First-principles data

Formula; Space group; Theory; Percentage change in lattice constant a for a volume change of 1%; Percent change in lattice parameter b per 1% change in volume; Percent change in lattice parameter c per 1% change in volume
monoclinic W3La2O12; #15; r²SCAN; 0.34; 0.37; 0.30